Calculated properties

Calculations on NdCrO4 (I41/amd) with r2SCAN+U yield a degree of spin polarisation of a current flowing in the best direction of 0.00 %, a max. AM spin splitting of 0.00 eV and a mean altermagnetic spin-splitting energy ⟨ΔE⟩ of 0.000 eV. With r2SCAN+U, we obtain for Li6Mn2O5F3 (C2/m) (remark: not an altermagnet) a degree of spin polarisation of a current flowing in the best direction of 0.00 %, a max. AM spin splitting of 0.00 eV and a mean altermagnetic spin-splitting energy ⟨ΔE⟩ of 0.000 eV. With r2SCAN+U, we obtain for V3O4 (P2/c) (remark: not an altermagnet) a degree of spin polarisation of a current flowing in the best direction of 0.00 %, a max. AM spin splitting of 0.00 eV and a mean altermagnetic spin-splitting energy ⟨ΔE⟩ of 0.000 eV. Calculations on paramontroseite VO2 (Pnma) with r2SCAN+U yield a degree of spin polarisation of a current flowing in the best direction of 0.00 %, a max. AM spin splitting of 0.00 eV, a mean altermagnetic spin-splitting energy ⟨ΔE⟩ of 0.000 eV and an energy of the lowest non-altermagnetic order relative to the lowest altermagnetic order of -14.6 meV per magnetic atom. Calculations on FeGeVO5 (C2/c) with r2SCAN+U (remark: not an altermagnet) yield a degree of spin polarisation of a current flowing in the best direction of 0.00 %, a max. AM spin splitting of 0.00 eV and a mean altermagnetic spin-splitting energy ⟨ΔE⟩ of 0.000 eV. With r2SCAN, we obtain for CoNi (Fd-3m) (remark: not an altermagnet) a degree of spin polarisation of a current flowing in the best direction of 0.00 %, a max. AM spin splitting of 0.00 eV and a mean altermagnetic spin-splitting energy ⟨ΔE⟩ of 0.000 eV. Calculations on cobalt(II) oxide (CoO) (P4_2/mnm) with r2SCAN+U (remark: not an altermagnet) yield a degree of spin polarisation of a current flowing in the best direction of 0.00 %, a max. AM spin splitting of 0.00 eV and a mean altermagnetic spin-splitting energy ⟨ΔE⟩ of 0.000 eV. Calculations on V25O32 (P1) with r2SCAN+U (remark: not an altermagnet) yield a degree of spin polarisation of a current flowing in the best direction of 0.00 %, a max. AM spin splitting of 0.00 eV and a mean altermagnetic spin-splitting energy ⟨ΔE⟩ of 0.000 eV. With r2SCAN, we obtain for SrMnN (Cmcm) (remark: not an altermagnet) a degree of spin polarisation of a current flowing in the best direction of 0.00 %, a max. AM spin splitting of 0.00 eV and a mean altermagnetic spin-splitting energy ⟨ΔE⟩ of 0.000 eV. Calculations on DyV2O4 (Fddd) with r2SCAN+U yield a degree of spin polarisation of a current flowing in the best direction of 0.00 %, a max. AM spin splitting of 0.00 eV, a mean altermagnetic spin-splitting energy ⟨ΔE⟩ of 0.000 eV and an energy of the lowest non-altermagnetic order relative to the lowest altermagnetic order of -0.9 meV per magnetic atom. Calculations on Cu4BeO5 (I-4m2) with r2SCAN+U (remark: not an altermagnet) yield a degree of spin polarisation of a current flowing in the best direction of 0.00 %, a max. AM spin splitting of 0.00 eV and a mean altermagnetic spin-splitting energy ⟨ΔE⟩ of 0.000 eV. Calculations on cupric oxide (CuO) (P4_2/mmc) with r2SCAN yield a degree of spin polarisation of a current flowing in the best direction of 0.00 %, a max. AM spin splitting of 0.00 eV, a mean altermagnetic spin-splitting energy ⟨ΔE⟩ of 0.000 eV and an energy of the lowest non-altermagnetic order relative to the lowest altermagnetic order of -15.4 meV per magnetic atom. Calculations on CrGe2O6 (Fdd2) with r2SCAN+U yield a degree of spin polarisation of a current flowing in the best direction of 0.00 %, a max. AM spin splitting of 0.00 eV, a mean altermagnetic spin-splitting energy ⟨ΔE⟩ of 0.000 eV and an energy of the lowest non-altermagnetic order relative to the lowest altermagnetic order of 0.0 meV per magnetic atom. Calculations on MgMo3O6 (C2) with r2SCAN+U (remark: not an altermagnet) yield a degree of spin polarisation of a current flowing in the best direction of 0.00 %, a max. AM spin splitting of 0.00 eV and a mean altermagnetic spin-splitting energy ⟨ΔE⟩ of 0.000 eV. With r2SCAN, we obtain for manganese metagermanate (MnGeO3) (R3c) (remark: not an altermagnet) a degree of spin polarisation of a current flowing in the best direction of 0.00 %, a max. AM spin splitting of 0.00 eV and a mean altermagnetic spin-splitting energy ⟨ΔE⟩ of 0.000 eV. Calculations on FeGeAs (Pmn2_1) with r2SCAN (remark: not an altermagnet) yield a degree of spin polarisation of a current flowing in the best direction of 0.00 %, a max. AM spin splitting of 0.00 eV and a mean altermagnetic spin-splitting energy ⟨ΔE⟩ of 0.000 eV. With r2SCAN, we obtain for ZrMnPd6 (P4/mmm) (remark: not an altermagnet) a degree of spin polarisation of a current flowing in the best direction of 0.00 %, a max. AM spin splitting of 0.00 eV and a mean altermagnetic spin-splitting energy ⟨ΔE⟩ of 0.000 eV. With r2SCAN+U, we obtain for monoclinic vanadium sesquioxide (remark: not an altermagnet) a degree of spin polarisation of a current flowing in the best direction of 0.00 %, a max. AM spin splitting of 0.00 eV and a mean altermagnetic spin-splitting energy ⟨ΔE⟩ of 0.000 eV.